Calculated properties

## a-InGaZnO4 (cooling rate 270 K/ps), O atom (bonded to 1 In and 3 Zn; 3.32 Å from the defect) at an O vacancy (charge 0; the missing O was bonded to 1 In, 1 Ga and 2 Zn; nearest metals Ga at 1.5 Å, In at 1.9 Å, Zn at 2.2 Å, Zn at 2.5 Å and In at 3.5 Å)
r2SCAN results
remark: such values missed their lab check; a learned potential made the glass
¹⁷O quadrupolar coupling constant C_Q: 2.80 MHz
quadrupolar asymmetry parameter ηQ: 0.44